Computed values

With transition-state theory on HSE06-D3(BJ)//r²SCAN+rVV10, we obtain for the reaction [C4H9O3P]H* + Ru(EtCp)(dmpd) → [C4H9O3P]Ru(EtCp)* + Hdmpd (Ru(EtCp)(dmpd) = (2,4-dimethylpentadienyl)(ethylcyclopentadienyl)ruthenium) at a full inhibitor layer of butylphosphonic acid (bound by BuPO3H2 + OH* → PC4H10O3* + H2O; 3.4 per nm²) on non-crystalline SiO₂ with 4.1 surface OH groups per square nanometer (1.45 nm² surface unit cell, gas-phase pressure of 10 Pa) (remark: not checked against measurements; one patch of a glass that a learned potential made; the separated products may be too high; the slab has a lower form; with estimated vibrations) an Ea for desorption of the gaseous product (Arrhenius, 250 °C) of 1.43 eV and a common logarithm of k_des in s⁻¹ for the volatile product at 250 °C of 0.4.